Calculated properties

With r²SCAN, we obtain for ZrN [Fm-3m] (under a constant hydrostatic tension of 2 GPa) a cell length a of 4.598 Å. Experiment gives ZrN (NaCl type, Fm-3m) at ambient pressure a = 4.567 Å.